Simulation summary

formula  space group  case  theory  remark  result
Au6SnGe3Si6P12  R3m  (11-20) surface  r2SCAN  -  surface energy γ 0.85 J/m2
NdTiNbO6  P2_1/c  -  r²SCANh  4f moments left out  net spin moment 0.00 μ_B/atom
Ag2CdSnSe4  Pmn2_1  -  r2SCAN  -  mean atomic volume 28.0 Å³/atom
BaPdP2O7  Pnma  -  r²SCAN+rVV10  -  modulus of rigidity 31 GPa; tensile modulus 82 GPa